- KHBr2 (P63/mmc), neutral H interstitial, 32-atom cell, from the pure elements: DFT-HSE06 (remark: doubtful: two programs disagree under PBEsol) E_form 1.23 eV
- HfNbPtS6 (P3m1), neutral S antisite on the Hf site, 36-atom cell, chemical potentials of the pure elements: r2SCAN+D3(BJ)-ATM+SOC (remark: doubtful: it includes the strain energy of another functional's geometry) E_form 7.09 eV